At the harmonic transition-state theory on r²SCAN+rVV10//rev-vdW-DF2 level, the acetylacetonate complex Rh(acac)(CO)<sub>2</sub>* splitting into Rh(acac)(CO)* and CO* on Rh(211) precovered to 5.6 Al per nm² (1.78 nm² cell, acac: acetylacetonate) (remark: the same calculation in rev-vdW-DF2 missed its lab check on clean surfaces' barriers; it may split as it lands; the slab's lower magnetic state isn't used; may be too fast, as any rise to the separated fragments isn't counted) shows a log10 of the forward rate constant in s⁻¹ (200 °C) of 11.1, a log10 of the forward rate constant in s⁻¹ (300 °C) of 11.4 and a log10 of the forward rate constant in s⁻¹ (400 °C) of 11.6.

At the harmonic transition-state theory on rev-vdW-DF2 level, Al(CH<sub>3</sub>)<sub>2</sub>Cl<sub>2</sub>* → Al(CH<sub>3</sub>)<sub>2</sub>Cl* + Cl* on Al/Cu-terminated θ-CuAl<sub>2</sub>(101) (remark: this method missed its lab check on barriers) shows a log10 of the forward rate constant in s⁻¹ (200 °C) of 9.6, a log10 of the forward rate constant in s⁻¹ (300 °C) of 10.1, a log10 of the forward rate constant in s⁻¹ (400 °C) of 10.4 and a log10 of the backward rate constant in s⁻¹ (300 °C, per site at unit coverages) of 6.8.

According to harmonic transition-state theory on optB88-vdW//rev-vdW-DF2, the surface step Al(CH<sub>3</sub>)<sub>3</sub>Cl* → Al(CH<sub>3</sub>)<sub>2</sub>Cl* + CH<sub>3</sub>* on aluminum/copper-terminated η2-CuAl(001), cell axes b < c < a (remark: the same calculation in rev-vdW-DF2 missed its lab check on barriers; further bonds break past the saddle) has a log10 of the forward rate constant in s⁻¹ (200 °C) of 10.2, a log10 of the forward rate constant in s⁻¹ (300 °C) of 10.5, a log10 of the forward rate constant in s⁻¹ (400 °C) of 10.6 and a log10 of the backward rate constant in s⁻¹ (300 °C, per site at unit coverages) of 4.6.

At the harmonic transition-state theory on RPBE//rev-vdW-DF2 level, the reaction cyclo[CH(Si)CHCHCHCH]* → (Cp)* + Si* on Co/Si-terminated CoSi2(110) shows a log10 of the forward rate constant in s⁻¹ (200 °C) of 3.4, a log10 of the forward rate constant in s⁻¹ (300 °C) of 5.0, a log10 of the forward rate constant in s⁻¹ (400 °C) of 6.2 and a log10 of the backward rate constant in s⁻¹ (300 °C, per site at unit coverages) of 9.9.

According to harmonic transition-state theory on optB88-vdW//rev-vdW-DF2, cleavage of SiH<sub>3</sub>Cl* into SiH<sub>2</sub>Cl* + H* on a tetragonal WSi<sub>2</sub>(112) slab terminated by Si and pre-covered by 4.8 CH<sub>3</sub> per nm² (1.24 nm² cell) (remark: the same calculation in rev-vdW-DF2 missed its lab check on clean surfaces' barriers; the surface itself rearranges; the layer rearranges into a higher form than its reference, and a lower one may exist) has a log10 of the forward rate constant in s⁻¹ (200 °C) of -1.2, a log10 of the forward rate constant in s⁻¹ (300 °C) of 1.2, a log10 of the forward rate constant in s⁻¹ (400 °C) of 2.8, a log10 of the backward rate constant in s⁻¹ (300 °C, per site at unit coverages) of 0.6 and a log10 of the reaction probability per collision from the gas (300 °C, if the layer doesn't block it) of -11.8.

According to harmonic transition-state theory on r²SCAN+rVV10//rev-vdW-DF2, CHNH<sub>2</sub>* splitting into NH<sub>2</sub>* and CH* on the (110) facet of D0₂₃-ZrAl<sub>3</sub>, Al-terminated (remark: the same calculation in rev-vdW-DF2 missed its lab check on barriers) has a log10 of the forward rate constant in s⁻¹ (200 °C) of 6.0, a log10 of the forward rate constant in s⁻¹ (300 °C) of 7.4, a log10 of the forward rate constant in s⁻¹ (400 °C) of 8.3 and a log10 of the backward rate constant in s⁻¹ (300 °C, per site at unit coverages) of -10.5.

According to harmonic transition-state theory on r²SCAN+rVV10//rev-vdW-DF2, the reaction NiCp(NO)* → Ni(NO)* + (Cp)* on Al/Ni-terminated NiAl(110) precovered with 6.4 CH3 per nm² (0.94 nm² cell) (remark: the same calculation in rev-vdW-DF2 missed its lab check on clean surfaces' barriers; a lower path may have been missed; only an estimate, as no saddle converged; may be too fast, as any rise to the separated fragments isn't counted) has a log10 of the forward rate constant in s⁻¹ (200 °C) of -12.9, a log10 of the forward rate constant in s⁻¹ (300 °C) of -8.0, a log10 of the forward rate constant in s⁻¹ (400 °C) of -4.5 and a log10 of the reaction probability per collision from the gas (300 °C, if the layer doesn't block it) of -9.5.

According to harmonic transition-state theory on optB88-vdW//rev-vdW-DF2, the fragmentation of adsorbed Si<sub>2</sub>H<sub>6</sub> into adsorbed SiH<sub>3</sub>SiH<sub>2</sub> and one hydrogen adatom on the Si-terminated (111) face of C54 TiSi<sub>2</sub> precovered with fluorine at an areal density of 15.4 atoms/nm² (1.36 nm² cell) (remark: the same calculation in rev-vdW-DF2 missed its lab check on clean surfaces' barriers; the surface itself rearranges; the layer rearranges into a lower form than its reference; it may split as it lands; the layer has a lower arrangement that the search missed; counts from the reactant's rearranged layer; the top may be too high, as its layer is in a higher form than the reactant's; may include a further rebuilding of the surface) has a log10 of the forward rate constant in s⁻¹ (200 °C) of -5.9, a log10 of the forward rate constant in s⁻¹ (300 °C) of -3.0 and a log10 of the forward rate constant in s⁻¹ (400 °C) of -0.9.

At the harmonic transition-state theory on optB88-vdW//rev-vdW-DF2 level, the step SiCH3* + H* → CH4* + Si* on the (110) facet of W (remark: the same calculation in rev-vdW-DF2 missed its lab check on barriers; only an estimate, as no saddle converged) shows a log10 of the forward rate constant in s⁻¹ (200 °C, per site at unit coverages) of -4.3, a log10 of the forward rate constant in s⁻¹ (300 °C, per site at unit coverages) of -1.3, a log10 of the forward rate constant in s⁻¹ (400 °C, per site at unit coverages) of 0.8 and a log10 of the backward rate constant in s⁻¹ (300 °C, per site at unit coverages) of 3.9.

According to harmonic transition-state theory on rev-vdW-DF2, MoO<sub>2</sub>Br<sub>2</sub>* + H* → MoO<sub>2</sub>Br* + HBr* on Si-terminated Mo<sub>5</sub>Si<sub>3</sub>(110) (remark: this method missed its lab check on barriers; a much lower path may exist) has a log10 of the forward rate constant in s⁻¹ (200 °C, per site at unit coverages) of -7.7, a log10 of the forward rate constant in s⁻¹ (300 °C, per site at unit coverages) of -3.8, a log10 of the forward rate constant in s⁻¹ (400 °C, per site at unit coverages) of -1.0 and a log10 of the backward rate constant in s⁻¹ (300 °C, per site at unit coverages) of 5.2.

At the harmonic transition-state theory on optB88-vdW//rev-vdW-DF2 level, the reaction Mo(CH2CHCH2)Cp(CO)2* → Mo(CH2CHCH2)(CO)2* + (Cp)* on Mo(111) (remark: the same calculation in rev-vdW-DF2 missed its lab check on barriers; the barrier may be far too high, as the path may not begin at the reactant's lowest pose; only an estimate, as no saddle converged) shows a log10 of the forward rate constant in s⁻¹ (200 °C) of 1.0, a log10 of the forward rate constant in s⁻¹ (300 °C) of 3.3, a log10 of the forward rate constant in s⁻¹ (400 °C) of 5.0, a log10 of the backward rate constant in s⁻¹ (300 °C, per site at unit coverages) of -6.3 and a log10 of the reaction probability per collision from the gas (300 °C) of 0.0.

According to harmonic transition-state theory on rev-vdW-DF2, SiH<sub>3</sub>CH<sub>3</sub>* → SiH<sub>2</sub>CH<sub>3</sub>* + H* on Si-terminated PtSi(011) (b < a < c) with 15.8 Si nm⁻² preadsorbed (1.58 nm² cell) (remark: this method missed its lab check on clean surfaces' barriers; the surface itself rearranges; the search may have missed a lower arrangement of the layer) has a log10 of the forward rate constant in s⁻¹ (200 °C) of 4.6, a log10 of the forward rate constant in s⁻¹ (300 °C) of 5.8, a log10 of the forward rate constant in s⁻¹ (400 °C) of 6.7 and a log10 of the reaction probability per collision from the gas (300 °C) of -6.2.

According to harmonic transition-state theory on r²SCAN+rVV10//rev-vdW-DF2, the reaction Ru(CH3)Cp(CO)2* → Ru(CH2)Cp(CO)2* + H* on Ru(0001) precovered with 1.9 (Cp) per nm² (1.59 nm² cell) (remark: the same calculation in rev-vdW-DF2 missed its lab check on clean surfaces' barriers; may be too fast, as any rise to the separated fragments isn't counted) has a log10 of the forward rate constant in s⁻¹ (200 °C) of 8.3, a log10 of the forward rate constant in s⁻¹ (300 °C) of 9.1, a log10 of the forward rate constant in s⁻¹ (400 °C) of 9.6 and a log10 of the reaction probability per collision from the gas (300 °C, if the layer doesn't block it) of 0.0.

According to harmonic transition-state theory on optB88-vdW//rev-vdW-DF2, SiI<sub>3</sub>OCH<sub>3</sub>* → SiI<sub>2</sub>OCH<sub>3</sub>* + I* on O-precovered, Si-terminated NbSi<sub>2</sub>(10-12) (11.7 O/nm²) (1.53 nm² cell) (remark: the same calculation in rev-vdW-DF2 missed its lab check on clean surfaces' barriers; the surface itself rearranges; the layer has a lower arrangement that the search missed; the layer rearranges into a higher form than its reference, and a lower one may exist; may include a further rebuilding of the surface) has a log10 of the forward rate constant in s⁻¹ (200 °C) of 7.3, a log10 of the forward rate constant in s⁻¹ (300 °C) of 8.2 and a log10 of the forward rate constant in s⁻¹ (400 °C) of 8.9.

At the harmonic transition-state theory on RPBE//rev-vdW-DF2 level, the elementary step SiH<sub>4</sub>* → SiH<sub>3</sub>* + H* on NiSi(111) (Ni/Si termination, Cl precoverage 6.9 nm⁻²) (1.16 nm² cell) (remark: the reactant is unbound in this method, so this means little) shows a log10 of the forward rate constant in s⁻¹ (200 °C) of 8.5, a log10 of the forward rate constant in s⁻¹ (300 °C) of 9.2 and a log10 of the forward rate constant in s⁻¹ (400 °C) of 9.7.

According to harmonic transition-state theory on r²SCAN+rVV10//rev-vdW-DF2, the reaction Si3H8* → SiH3SiH2* + SiH3* on Co/Si-terminated CoSi(100) precovered with 3.2 Me-amd per nm² (1.56 nm² cell, Me-amd: N,N'-dimethylacetamidinate) (remark: the same calculation in rev-vdW-DF2 missed its lab check on clean surfaces' barriers; it may split as it lands; the layer has a lower arrangement that the search missed; the barrier may be far too high, as the path may not begin at the reactant's lowest pose; the barrier may be too low, as DFT didn't follow the whole path; the slab's lower magnetic state isn't used) has a log10 of the forward rate constant in s⁻¹ (200 °C) of -4.2, a log10 of the forward rate constant in s⁻¹ (300 °C) of -1.7 and a log10 of the forward rate constant in s⁻¹ (400 °C) of 0.1.

According to harmonic transition-state theory on RPBE//rev-vdW-DF2, the reaction MoH2Cp2* → MoHCp2* + H* on Mo/Si-terminated tetragonal MoSi2(110) has a log10 of the forward rate constant in s⁻¹ (200 °C) of 9.7, a log10 of the forward rate constant in s⁻¹ (300 °C) of 10.3, a log10 of the forward rate constant in s⁻¹ (400 °C) of 10.8, a log10 of the backward rate constant in s⁻¹ (300 °C, per site at unit coverages) of 12.4 and a log10 of the reaction probability per collision from the gas (300 °C) of -0.3.

According to harmonic transition-state theory on r²SCAN+rVV10//rev-vdW-DF2, the reaction AlH3(N(CH3)3)* → AlH3* + N(CH3)3* on Al-terminated γ-TiAl(110) precovered with 17.5 Al per nm² (1.37 nm² cell) (remark: the same calculation in rev-vdW-DF2 missed its lab check on clean surfaces' barriers; the slab's lower magnetic state isn't used; may be too fast, as any rise to the separated fragments isn't counted) has a log10 of the forward rate constant in s⁻¹ (200 °C) of 2.9, a log10 of the forward rate constant in s⁻¹ (300 °C) of 4.8, a log10 of the forward rate constant in s⁻¹ (400 °C) of 6.1 and a log10 of the reaction probability per collision from the gas (300 °C) of -0.1.

At the harmonic transition-state theory on r²SCAN+rVV10//rev-vdW-DF2 level, the reaction ZrCp2Cl2* + Si* → ZrCp2Cl* + SiCl* on Si-terminated ZrSi2(021) (axes c < a < b) (remark: the same calculation in rev-vdW-DF2 missed its lab check on barriers; the barrier may be far too high, as the path may not begin at the reactant's lowest pose) shows a log10 of the forward rate constant in s⁻¹ (200 °C, per site at unit coverages) of 4.7, a log10 of the forward rate constant in s⁻¹ (300 °C, per site at unit coverages) of 6.1, a log10 of the forward rate constant in s⁻¹ (400 °C, per site at unit coverages) of 7.0 and a log10 of the backward rate constant in s⁻¹ (300 °C, per site at unit coverages) of 5.8.

According to harmonic transition-state theory on RPBE//rev-vdW-DF2, the reaction Ir(EtCp)* + H* → Ir* + EtCpH* on Ir(100) (EtCpH: 1-ethylcyclopentadiene) (remark: only an estimate, as no saddle converged) has a log10 of the forward rate constant in s⁻¹ (200 °C, per site at unit coverages) of -20.7, a log10 of the forward rate constant in s⁻¹ (300 °C, per site at unit coverages) of -14.6, a log10 of the forward rate constant in s⁻¹ (400 °C, per site at unit coverages) of -10.4 and a log10 of the backward rate constant in s⁻¹ (300 °C, per site at unit coverages) of -1.7.

At the harmonic transition-state theory on r²SCAN+rVV10//rev-vdW-DF2 level, Hf(NH<sub>2</sub>)F<sub>3</sub>* dissociation into HfF<sub>3</sub>* and NH<sub>2</sub>* on the Hf/N-terminated HfN(100) surface (remark: the same calculation in rev-vdW-DF2 missed its lab check on barriers) shows a log10 of the forward rate constant in s⁻¹ (200 °C) of 0.8, a log10 of the forward rate constant in s⁻¹ (300 °C) of 3.0, a log10 of the forward rate constant in s⁻¹ (400 °C) of 4.6 and a log10 of the backward rate constant in s⁻¹ (300 °C, per site at unit coverages) of 9.9.

At the harmonic transition-state theory on rev-vdW-DF2 level, the reaction Al(CH3)2Cl* → Al(CH3)Cl* + CH3* on Al-terminated Al3Ti(110) precovered with 6.4 I per nm² (1.4 nm² cell) (remark: this method missed its lab check on clean surfaces' barriers; the surface itself rearranges; the layer rearranges into a lower form than its reference; an adsorbed state may be short-lived; the layer has a lower arrangement that the search missed; the barrier may be too high, as the path starts above the reactants' lowest state; counts from the reactant's rearranged layer; the top may be too high, as its layer is in a higher form than the reactant's; DFT didn't follow the whole path; may be too fast, as any rise to the separated fragments isn't counted) shows a log10 of the forward rate constant in s⁻¹ (200 °C) of -8.4, a log10 of the forward rate constant in s⁻¹ (300 °C) of -5.0 and a log10 of the forward rate constant in s⁻¹ (400 °C) of -2.7.

According to harmonic transition-state theory on optB88-vdW//rev-vdW-DF2, Ta(CH<sub>3</sub>)<sub>3</sub>Cl<sub>2</sub>* → Ta(CH<sub>3</sub>)<sub>2</sub>Cl<sub>2</sub>* + CH<sub>3</sub>* on Si-terminated TaSi<sub>2</sub>(10-12) with 3.9 N(CH<sub>3</sub>)<sub>2</sub> nm⁻² preadsorbed (1.53 nm² cell) (remark: the same calculation in rev-vdW-DF2 missed its lab check on clean surfaces' barriers; the layer rearranges into a higher form than its reference, and a lower one may exist; getting through the layer probably has a higher barrier; may be too fast, as any rise to the separated fragments isn't counted) has a log10 of the forward rate constant in s⁻¹ (200 °C) of -18.7, a log10 of the forward rate constant in s⁻¹ (300 °C) of -14.0, a log10 of the forward rate constant in s⁻¹ (400 °C) of -10.8 and a log10 of the reaction probability per collision from the gas (300 °C, if the layer doesn't block it) of -25.8.

According to harmonic transition-state theory on rev-vdW-DF2, MoNBr<sub>2</sub>* → MoBr<sub>2</sub>* + N* on the Mo/N-terminated β-Mo<sub>2</sub>N(001) surface (remark: this method missed its lab check on barriers; a lower path, on which other bonds change too, may exist; a much lower path may exist) has a log10 of the forward rate constant in s⁻¹ (200 °C) of 0.3, a log10 of the forward rate constant in s⁻¹ (300 °C) of 2.5, a log10 of the forward rate constant in s⁻¹ (400 °C) of 4.1 and a log10 of the backward rate constant in s⁻¹ (300 °C, per site at unit coverages) of 1.3.